Calculations on the complex formed by substitutional germanium and an interstitial carbon atom (Ge_Si–C_i) in diamond cubic silicon (charge +1, spin 1/2, about Cs symmetry, nucleus: Si with 1 C at 1.85 Å, 2 Si at 2.34 Å and 1 Ge at 2.50 Å, 1.85 Å from the atom with the most spin) with HSE06 (remark: sensitive to the k-mesh) yield a net spin on the atom (in its Voronoi cell) of 0.011 electrons, a net s spin on the atom (in its PAW sphere) of -0.004 electrons, a net p spin on the atom (in its PAW sphere) of -0.010 electrons and a net d spin on the atom (in its PAW sphere) of 0.012 electrons.